Calculated properties

Calculations on HfO₆Pb₂Ru [Fm3̄m] with DFT-PBE yield a density of states within about 0.2 eV of the Fermi energy of 0.292 states/eV per atom, a spin polarization around the Fermi energy of -94.13 % and a highest spin magnetic moment among all atomic sites of 1.392 Bohr magnetons.
With DFT-PBE, we obtain for Al₇Co₃Ti₆ [Pmm2] a V/N of 14.7 Å³/atom.